Compound & Space group & System & Functional & Remark & Result \\
\hline
Hf$_6$PdIn$_2$ & P$\bar{6}$2m & neutral H interstitial (H$_{i}$), 27-atom cell & TM & - & density of states N(E) averaged over approximately E$_F$ ± 0.4 eV 0.870 states/eV per atom \\
Ti3TaMo8 & Immm & Pb substituting for Mo (next to 9 Mo, 2 Ta and 3 Ti), 1 in 24 & DFT (r2SCAN) & - & unit-cell edge length a 4.477 Å; unit-cell parameter b 8.930 Å; unit-cell edge length c 9.655 Å; average distance from the impurity site to the 14 nearest atoms 2.986 Å; volume change per atom 1.436 % \\
Mg$_2$BeCdS$_4$ & R3m & neutral Mg-on-Be antisite (MgBe) (site 1 of 2), 64-atom cell & r2SCAN+rVV10 & - & calculated largest E$_g$ near the Fermi energy 2.634 eV; calculated gap between the highest occupied and lowest unoccupied levels 2.634 eV \\
Ba$_2$MgB$_2$O$_6$ & R$\bar{3}$m & Cl on the O site (ClO), 1 in 24 & DFT (LDA) & doubtful: it includes the strain energy of another functional's geometry & substitutional energy 5.63 eV \\